First-principles data

formula  symmetry  system  functional  orientation-averaged phonon thermal conductivity at room temperature excluding phonon-isotope scattering (BTE with the HSE06 hybrid functional) [W/m-K]  relative weight of the four-phonon channel in the scattering of phonons that carry heat, from HSE06-based Boltzmann transport at room temperature [%]  phonon MFP at 50% of cumulative κL at room temperature from the HSE06 Boltzmann transport equation [nm]
In2S2Se  I4_1md  temperature: 300  HSE  1.73  34.7  76.0
NbV3O4(PO4)4  I4  temperature: 300  HSE  3.00  20.1  9.1